Calculated properties

PBEsol gives Ba2Sn2O5Te [I422] (at 2 GPa) a volume of 17 Å³ per atom. PET-MAD-S 1.6+D3(BJ) (machine-learned potential) gives HfSSe [P-3m1] (P-3m1 configuration, 12% heteroatomic pairs) a volume of 24 Å³ per atom.